Formula & Case & Functional & Remark & Log10 of the net rate per site in s⁻¹, ignoring competing reactions (150 °C) & Log10 of the net rate per site in s⁻¹, ignoring competing reactions (250 °C) & Log10 of the net rate per site in s⁻¹, ignoring competing reactions (350 °C) & Log10 of the net rate per site in s⁻¹, ignoring competing reactions (450 °C) \\
\hline
methylated amorphous SiO2 (a model of SiOCH), with 2.8 Si-CH3 and 1.4 OH per nm² & reaction O-H* + MoCp2H2 → O-MoH2(C5H5)* + CpH (MoCp2H2 = bis(cyclopentadienyl)dihydridomolybdenum), 1.45 nm² cell, gas at 10 Pa & transition-state theory on HSE06-D3(BJ)//r²SCAN+rVV10 & r2SCAN+rVV10 missed its lab check on sticking probabilities; one patch of a glass that a learned potential made; the slab may have a lower form & -14.0 & -11.6 & -10.0 & -8.9 \\